Crystal, Space group, System, Theory, Result
HfW, Pm-3m, (310) surface, r2SCAN meta-GGA, work function 3.69 eV
tetragonal Na2Ba3, I4/mmm, -, r²SCAN+rVV10, energy of formation 0.01 eV per atom
tetragonal Y4GaS3, I4/mmm, -, r2SCAN meta-GGA, shear modulus 56 GPa; Young's modulus 137 GPa
tetragonal Ca3Ni2O6, I4/mmm, -, r2SCAN meta-GGA, bulk modulus 143 GPa